DFT results

HSE06 on r2SCAN geometries gives an O atom (bonded to 1 In, 1 Ga and 1 Zn; 3.87 Å from the defect) at interstitial H (charge +1; as a hydroxyl; nearest metals Ga at 2.5 Å, Zn at 2.6 Å, Zn at 2.7 Å, In at 2.7 Å and Zn at 3.1 Å) in InGaZnO4 in the amorphous phase (remark: such values missed their lab check; a learned potential made the glass) a ¹⁷O NMR quadrupolar coupling parameter C_Q of 5.08 MHz.